DFT results

With MACE-MPA-0+D3(BJ) (machine-learned potential), we obtain for Lu4S4TeSe [C2/m, No. 12] a bulk modulus of 48 GPa. With GAM, we obtain for MoIr5 [Cmmm, No. 65] an elastic Debye temperature of 451.5 K.